## Fe2P2O7, (010) film, about 12 Å thick, with Sn for the outermost Fe
DFT-HSE06 results
largest spin moment on one atom: 3.614 μB

## Au4CuGa2 [Pbam], neutral Ga-on-Cu antisite, 28-atom cell
r2SCAN+D3(BJ)-ATM results
density of states within about 0.4 eV of the Fermi level: 0.266 states/eV per atom

## Mg4CoIr3Sn4 [I-42m, tetragonal]
DFT-PBEsol results
bulk modulus: 92 GPa

## Cu4GaP10 [R3m, rhombohedral], neutral P vacancy (site 4 of 4), 30-atom cell
DFT-PBEsol results
density of states within about 0.4 eV of the Fermi level: 0.228 states/eV per atom

## KNaZnSe2 [C2/c], (001) surface, 10.8 Å film
PET-OMat-S (machine-learned potential) results
surface energy: 0.22 J/m2

## Pb2SnMgTe4 [P-1, triclinic]
DFT-HSE06 results
theoretical band gap: 0.74 eV

## BaSr2Zn [P4/mmm, tetragonal], (1 1 0) surface plane, 5.6 Å film
r2SCAN+SOC results
remark: doubtful: it includes the strain energy of another functional's geometry
surface energy: 0.40 J/m2

## Sr3RhN3 [P63/m, hexagonal], (0001) surface plane, 5.3 Å film
DFT-HSE06 results
remark: doubtful
theoretical smallest direct gap: 0.349 eV

## Ca4ZnAl [P4/mmm], neutral Al-on-Zn antisite, 24-atom cell
DFT (LDA) results
density of states within about 0.4 eV of the Fermi level: 0.745 states/eV per atom

## HfV [Pm-3m, cubic]
PET-OMat-S (machine-learned potential) results
volume: 18.4 Å³/atom

## Ta3Au2 [I4/mmm], (001) surface, 15.2 Å film
HSE03 results
theoretical band gap: 0.00 eV

## MnCo4In [F-43m, cubic], neutral Mn vacancy, 24-atom cell, from the pure elements
DFT-r2SCAN results
defect formation energy: 2.10 eV

## Ni5InP [P4/mmm], As substituting for P, 1 in 4
r2SCAN+SOC results
remark: doubtful: the average over energy may be far from the value at the Fermi level itself, and can even change the other way
density of states within about 0.4 eV of the Fermi level: 0.400 states/eV per atom

## SnGeS3 [P21/c, monoclinic], free-standing 2D crystal, 1 layer
rVV10 results
hole mass (harmonic mean over directions): 1.014 m_e

## PtS2 [R-3m, rhombohedral], free-standing 2D crystal, 3 layers
LDA (VWN) results
theoretical smallest direct gap: 1.259 eV

## MgNbGa2 [P4/mmm, tetragonal], neutral Nb vacancy, 32-atom cell
DFT-HSE06 results
density of states within about 0.4 eV of the Fermi level: 0.280 states/eV per atom

## Ir3Zn7 [C2/m]
BEEF-vdW results
density of states within about 0.2 eV of the Fermi level: 0.285 states/eV per atom

## Ca2IrB [R3m, rhombohedral], Ga-on-B substitution, 1 in 13
DFT-r2SCAN results
lattice constant a: 3.708 Å
lattice constant c: 23.26 Å
mean distance from the doped site to its 3 nearest neighbours: 2.514 Å
change in volume per atom: 2.114 %

## Sr6S5Se [C2/m, monoclinic], Lu-on-Sr substitution (site 1 of 2), 1 in 24
DFT-PBEsol results
remark: doubtful
substitution energy: 0.75 eV

## CaCuO2 [Cmmm, orthorhombic], neutral Ca vacancy, 32-atom cell
DFT-HSE06 results
density of states within about 0.4 eV of the Fermi level: 0.192 states/eV per atom

## CaCuIn4 [P21/m, monoclinic], neutral antisite In on the Cu sublattice, 24-atom cell, from the pure elements
DFT-r2SCAN results
defect formation energy: 0.94 eV

## K2Ag2TiSe4 [C222, orthorhombic], neutral antisite Ti on the Ag sublattice (site 2 of 2), 36-atom cell
SOGGA results
net spin moment of the cell: 1 μB
largest spin moment on one atom: 0.316 μB

## CaSiN2 [I-42d, tetragonal], (1 1 0) surface plane, 9.2 Å film
HSEsol results
remark: doubtful: it includes the strain energy of another functional's geometry
surface energy: 1.69 J/m2

## Sc6Si2C [Fm-3m], (111) surface, 20.0 Å film
DFT-HSE06 results
theoretical band gap: 0.00 eV